First-principles data

| Formula | Space group | Case | Method | Mean density of states in a window of roughly ±0.4 eV centred on E_F [states/eV per atom] |
|---|---|---|---|---|
| Ti3Pt | Pm-3n | Ir substituting for Pt, 1 in 8 | HSE06 | 0.865 |
| ScW2Al4 | I4/mmm | Sn dopant on an Al site, sublattice concentration 1/16 | rSCAN | 0.443 |